HISS run on O vacancy near the interface of amorphous SiO2 on one-layer MoS2, 7.3 Å into the amorphous SiO2 from interface 2, at a site bonded to 2 Si (remark: one site in one model; one charge is only metastable; the same calculation in HSE06 missed its lab check) finished: transition level above valence band of monolayer MoS2 (+1/0) = -1.00 eV